Simulation summary

crystal & system & theory & remark & result \\
\hline
O vacancy occupied by a single H atom in a-Ga$_2$O$_3$ & mean value over the sites & HSE06 (relaxed in HSE06) & a learned potential made the glass; not checked against measurements & ΔE‡ of the lowest-barrier hop from H on metal to hydroxyl, defect charge +1 1.38 eV; easiest single-hop barrier for hydrogen migration among the metal cations, charge state +1 1.64 eV \\
H at an interstitial site in amorphous InGaZnO$_4$ formed by cooling at 270 K/ps & mean value over the sites & HSE & a learned potential made the glass; not checked against measurements; in r2SCAN it would probably ionise first at some sites & easiest single-hop barrier for hydrogen migration among the metal cations, charge state -1 0.84 eV \\
interstitial H in a non-crystalline In-Ga-Zn mixed oxide (In:Ga:Zn = 1:4:1 by moles of metal) & mean value over the sites & HSE & a learned potential made the glass; not checked against measurements; in r2SCAN it would probably ionise first at some sites; a larger cell would probably lower r2SCAN's barrier at some sites & ΔE‡ of the lowest-barrier hop from H on metal to hydroxyl, defect charge -1 1.23 eV \\
H at an interstitial site in amorphous In-Ga oxide (In:Ga = 1:5 at. ratio) & mean of 8 sites, each with 1 Ga nearest neighbours & HSE & a learned potential made the glass; not checked against measurements; a larger cell would probably lower r2SCAN's barrier at some sites & ΔE‡ of the lowest-barrier hop from H on metal to hydroxyl, defect charge -1 1.43 eV \\
interstitial H in amorphous In-Ga-Zn oxide (In:Ga:Zn = 5:1:6) & mean over 11 sites with 2 In + 1 Zn around the hydroxyl's O & HSE & a learned potential made the glass; not checked against measurements & minimum activation energy for a single proton jump to another O, charge state +1 0.63 eV \\
interstitial H in a non-crystalline In-Ga-Zn mixed oxide (In:Ga:Zn = 3:1:2 by moles of metal) & 6-site average, local environment 1 In + 1 Zn & HSE & a learned potential made the glass; not checked against measurements; in r2SCAN it would probably ionise first at some sites & easiest single-hop barrier for hydrogen migration among the metal cations, charge state -1 0.81 eV \\
interstitial H in amorphous In-Ga-Zn oxide (In:Ga:Zn = 2:1:2) & mean over sites & HSE & a learned potential made the glass; not checked against measurements & minimum activation energy for a single proton jump to another O, charge state +1 0.79 eV \\
H at an interstitial site in amorphous In-Ga oxide (In:Ga = 1:1 at. ratio) & mean value over the sites & HISS & a learned potential made the glass; not checked against measurements; only 9 of 32 sites gave a value; in r2SCAN it would probably ionise first at some sites; a larger cell would probably lower r2SCAN's barrier at some sites & ΔE‡ of the lowest-barrier hop from H on metal to hydroxyl, defect charge -1 1.36 eV \\